RPBE on r²SCAN geometries run on cubic TaC [Fm-3m], interstitial Rh diffusion (remark: not checked against measurements) finished: barrier to long-range 3D migration = 1.63 eV, solution energy at the highest saddle point, relative to bulk Rh = 9.62 eV
DFT (PBEsol) run on rhombohedral LaAlO₃, interstitial As diffusion, path: the lowest for long-range travel, charge +3 (remark: an unconfirmed saddle; not checked against measurements) finished: E_mig = 1.10 eV
RPBE on r²SCAN geometries run on Ni3Si [Pm-3m], Au migration by the vacancy mechanism, on Ni's site, paired with a vacancy of Ni (remark: not checked against measurements; an upper bound; activation energies built on it missed their lab check) finished: barrier to long-range 3D migration = 1.14 eV, peak energy of the highest impurity–vacancy exchange step, measured from the most strongly bound impurity–vacancy pair = 0.50 eV
optB86b-vdW on r²SCAN geometries run on HfC [Fm-3m], Ru migration by the interstitial mechanism (remark: not checked against measurements) finished: barrier to long-range 3D migration = 0.79 eV, solution energy at the highest saddle point, relative to bulk Ru = 9.50 eV